First-principles data

| formula | space group | system | functional | remark | result | experimental value |
|---|---|---|---|---|---|---|
| Sr2SnO4 | P42/ncm | Se substituting for O (site 2 of 3), 1 in 16 | SevenNet-l3i5 (machine-learned potential) | - | substitution energy E_sub 4.41 eV | - |
| LiAg3Ru2O6(010) slab | C2/m | 4.4 Å film | r²SCAN+rVV10 | doubtful: it includes the strain energy of another functional's geometry | E_surf 1.72 J/m^2 | - |
| MoPt2Si3 | Pmc2_1 | neutral V_{Pt} defect (10-fold site), 24-atom cell, from the pure elements | PET-OMAD-S (machine-learned potential) | - | formation energy E_f 2.27 eV | - |
| MgNi2 | Fd-3m | Mn substituting for Ni, 1 in 16 | HSE06 | doubtful: the cell isn't fully relaxed | D(E) averaged from about 0.4 eV below to about 0.4 eV above EF 0.280 states/eV per atom; electron spin polarization in an energy window around EF 2.12 %; total magnetic moment per cell 12.91 μB; highest spin magnetic moment among all atomic sites 3.904 μB | - |
| ordered Ga0.8Al0.2P0.6As0.4(11-20) slab | R3m | 5.9 Å film | PBEsol | - | ionization potential (IP) 5.31 eV | - |
| ordered Hg0.5Zn0.5C2N2Se2 | P1 | neutral V_{N} defect, 28-atom cell, from the pure elements | r2SCAN | doubtful: it relaxed to a cell whose proportions differ from the given one's by over 8% | formation energy E_f 2.97 eV | - |
| CoNi2Al4(100) slab | C2/m | 4.4 Å film | vdW-DF3-opt2 | doubtful: it includes the strain energy of another functional's geometry | E_surf 1.61 J/m^2 | - |
| MgO2 | Pa-3 | Nb substituting for Mg, 1 in 8 | mBJ | - | total magnetic moment per cell 3 μB; highest spin magnetic moment among all atomic sites 0.766 μB | - |
| 2H-silicon carbide | - | Ir_{Si} defect, 4.17% Ir | HSE06 | doubtful: the run may have ended in a false, metastable or unconverged electronic or spin state | calculated largest spacing between adjacent energy levels near the Fermi level 1.877 eV; calculated energy separation between the highest filled and lowest empty states 0.000 eV | undoped SiC (2H, P63mc): band gap 3.2 eV |
| TiNb2Mo6(001) slab | P-1 | 15.1 Å film | PBEsol+DMFT | - | highest long-lived on-site d-electron moment in the paramagnetic (PM) phase 0.144 μB; largest equal-time local magnetic moment of any d shell 1.807 μB; m*/m_band 1.122 | - |
| MoPt6Ni5 | Cmmm | - | HSE06 | - | D(E) averaged from about 0.4 eV below to about 0.4 eV above EF 0.434 states/eV per atom; electron spin polarization in an energy window around EF -14.97 %; highest spin magnetic moment among all atomic sites 1.060 μB | - |
| Zr3Pt2PdZn3 | P31m | Al_{Zn} defect, 1 in 9 | r²SCAN+SOC | - | D(E) averaged from about 0.4 eV below to about 0.4 eV above EF 0.566 states/eV per atom | - |
| LaCuO3 | R-3c | Te substituting for Cu, 1 in 8 | r²SCAN+SOC | - | D(E) averaged from about 0.4 eV below to about 0.4 eV above EF 0.249 states/eV per atom | - |
| Ba2GaSn6 | Fm-3m | Si_{Ga} defect, 1 in 4 | r2SCAN | doubtful: the k-mesh, or the interpolation on it, may be too coarse | mean distance between the dopant and its 6 nearest neighbours 2.951 angstrom; relative change in volume per atom -0.893 % | - |
| Ni2AgAl3 | P4/mmm | neutral V_{Al} defect (8-fold site), 24-atom cell | r2SCAN | - | D(E) averaged from about 0.4 eV below to about 0.4 eV above EF 0.398 states/eV per atom | - |
| Pd5BiSe2 | - | Sb_{Bi} defect in a sheet, 1 in 4 | HSE06 | - | substitution energy E_sub -0.50 eV | - |